Simulation summary

compound; case; theory; remark; result
amorphous SiO2 with 4.1 OH per nm²; "reaction O-[C4H12NSi]* + Zr(NMe2)4 → O-Zr(NMe2)3* + [C4H12NSi]NMe2 (Zr(NMe2)4 = tetrakis(dimethylamido)zirconium) at a full inhibitor layer of bis(dimethylamino)dimethylsilane (bound by SiMe2(NMe2)2 + H* → SiC4H12N* + C2H7N; 2.1 per nm²), 1.45 nm² cell"; r²SCAN+rVV10; "not checked against measurements; one patch of a glass that a learned potential made; the slab has a lower form"; "E(adsorbed products) − E(separated reactants) 0.18 eV; energy of the separated products relative to the separated reactants -0.27 eV"
low-density a-InGaZnO4 (ρ = 4.75 g/cm³); "O atom (neighbours Ga at 1.82 Å (which has 3 O), Ga at 1.89 Å (4 O), In at 2.22 Å (5 O); 2.98 Å from the defect) at an O vacancy (charge +2; the missing O was bonded to 1 Ga and 2 Zn; nearest metals Ga at 2.5 Å, Zn at 2.8 Å, Zn at 2.9 Å, In at 3.0 Å and Ga at 3.7 Å), smeared by 1 eV, energy axis anchored to the peak position measured for ZnO"; r²SCAN with half a core hole; "not checked against measurements; a learned potential made the glass"; "σ_peak (O K-edge absorption, 1st of 5 peaks) 1.00 Mb; O K-edge absorption cross section at the 2nd of 5 peaks 0.85 Mb; O K-edge XAS peak height (absolute cross section, 3rd of 5 peaks) 0.83 Mb; cross section at the 4th of 5 maxima in the O K-edge XANES 0.90 Mb; cross section at the 5th of 5 maxima in the O K-edge XANES 0.56 Mb"